ZnFe7 intermetallic (#229) (far pair) was studied in AM05 (remark: doubtful: it includes the strain energy of another functional's geometry), where its pairwise interaction energy ΔE_int (positive = repulsive) equals -0.211 eV.

A (100)-cut slab of SrCdGeTe4 (about 13 Å thick (on the ordered crystal's own axes), with Se for the outermost Te) was studied in LDA, where its electron affinity χ equals 4.93 eV.